Calculated properties

orthorhombic CeTh2O6 in Immm, (001)-oriented surface, 17.5 Å slab by r²SCAN+D4 → surface formation energy 1.53 J/m²
rhombohedral NiVF in R3m, (11-20)-oriented surface, 3.9 Å slab by LDA (remark: doubtful: it includes the strain energy of another functional's geometry) → surface formation energy 1.70 J/m²
rhombohedral In2PBi in R3m, (11-20)-oriented surface, 4.4 Å slab by PBEsol → surface formation energy 0.32 J/m²
hcp aluminium in P63/mmc, (11-20)-oriented surface, 7.1 Å slab by PBE → surface formation energy 1.00 J/m²; vs experimental value: Al (phase not stated): mean surface energy = 1.08 J/m² (at melting point)
Mn4Cu in R-3m, (10-11) surface, 6.4 Å film by r2SCAN (remark: doubtful: it includes the strain energy of another functional's geometry) → surface formation energy 3.11 J/m²
trigonal GeSiCSn in P3m1, (11-20)-oriented surface, 5.6 Å slab by PBE+D3(BJ) (remark: doubtful: it includes the strain energy of another functional's geometry) → surface formation energy 1.16 J/m²
monoclinic TaAsP in C2/m, (010)-oriented surface, 8.3 Å slab by r2SCAN → surface formation energy 1.89 J/m²
hexagonal MoHfN2 in P-6m2, (11-20)-oriented surface, 5.9 Å slab by r2SCAN → surface formation energy 1.77 J/m²
monoclinic SnCu2Ag in P21/m, (010)-oriented surface, 6.5 Å slab by r2SCAN (remark: doubtful: it includes the strain energy of another functional's geometry) → surface formation energy 0.77 J/m²
orthorhombic hafnium titanate (HfTiO4) in P21212, (010)-oriented surface, 10.2 Å slab by PBE (remark: doubtful: it includes the strain energy of another functional's geometry) → surface formation energy 1.09 J/m²
orthorhombic Co2MoTi3 in Fmm2, (110)-oriented surface, 4.3 Å slab by PET-OMat-S (machine-learned potential) → surface formation energy 1.99 J/m²
rhombohedral ZnCdSSe in R3m, (11-20)-oriented surface, 4.0 Å slab by r2SCAN → surface formation energy 0.28 J/m²
CoNiGeSi in P21, (001) surface, 13.8 Å film by PBEsol (remark: doubtful: it includes the strain energy of another functional's geometry) → surface formation energy 1.31 J/m²
β-trisilicon tetranitride, (0001)-oriented surface, 4.4 Å slab by RPBE (remark: doubtful: it includes the strain energy of another functional's geometry) → surface formation energy 2.56 J/m²; vs experimental value: Si3N4 (phase not stated): mean surface energy = 1.8 J/m² (clean powder)
CsCl-type PtAl, (110)-oriented surface, 10.8 Å slab by EAM (force field) → surface formation energy 1.36 J/m²
CoCu3Al2 in R-3m, (11-20) surface, 5.8 Å film by PET-OMat-S (machine-learned potential) → surface formation energy 1.13 J/m²
ZrWC2 in P-6m2, (11-20) surface, 9.1 Å film by PET-OMAD-S (machine-learned potential) → surface formation energy 2.67 J/m²
β-copper monochloride, (10-10)-oriented surface, 9.7 Å slab by PBE (remark: doubtful: it includes the strain energy of another functional's geometry) → surface formation energy -0.20 J/m²
orthorhombic Al2NiPt in Pmn21, (100)-oriented surface, 8.2 Å slab by PET-OMAD-S (machine-learned potential) → surface formation energy 1.77 J/m²
wurtzite cadmium(II) selenide, (11-20)-oriented surface, 6.4 Å slab by PET-OMAD-S (machine-learned potential) → surface formation energy 0.33 J/m²
tetragonal AuPt in P4/mmm, (110)-oriented surface, 8.0 Å slab by EAM (force field) → surface formation energy 1.46 J/m²
CuO in P42/mmc, (101) surface, 10.2 Å film by PW91 (remark: doubtful: it includes the strain energy of another functional's geometry) → surface formation energy 0.81 J/m²
rock-salt zirconium(IV) carbide in Fm-3m, (001)-oriented surface, 14.0 Å slab by PBE (remark: doubtful: it includes the strain energy of another functional's geometry) → surface formation energy 1.55 J/m²; vs experimental value: ZrC (Fm-3m): mean surface energy = 0.9 J/m²
orthorhombic AlGaInAs3 in Imm2, (100)-oriented surface, 10.3 Å slab by PBEsol+D3 (remark: doubtful: it includes the strain energy of another functional's geometry) → surface formation energy 0.84 J/m²
tetragonal Co2CaAs2 in I4/mmm, (101)-oriented surface, 3.7 Å slab by SevenNet-l3i5 (machine-learned potential) → surface formation energy 0.93 J/m²
monoclinic Fe3Mn in C2/m, (010)-oriented surface, 3.6 Å slab by MEAM (force field) → surface formation energy 2.16 J/m²
Nb2WMo2 in C2/m, (110) surface, 8.5 Å film by r2SCAN (remark: doubtful: it includes the strain energy of another functional's geometry) → surface formation energy 2.98 J/m²
orthorhombic MoWSi4 in Cmmm, (010)-oriented surface, 7.9 Å slab by PBE → surface formation energy 2.34 J/m²
orthorhombic TiHf2N3 in Immm, (010)-oriented surface, 4.5 Å slab by PET-MAD-S 1.6 (machine-learned potential) → surface formation energy 1.51 J/m²
tetragonal Al5N3As2 in I-4m2, (100)-oriented surface, 5.3 Å slab by vdW-DF (remark: doubtful: it includes the strain energy of another functional's geometry) → surface formation energy 1.16 J/m²
monoclinic Pt2GeSi in P21/m, (010)-oriented surface, 7.3 Å slab by BLYP (remark: doubtful: it includes the strain energy of another functional's geometry) → surface formation energy 0.86 J/m²
tetragonal InSc4N5 in I4/mmm, (110)-oriented surface, 4.6 Å slab by revPBE (remark: doubtful: it includes the strain energy of another functional's geometry) → surface formation energy 0.95 J/m²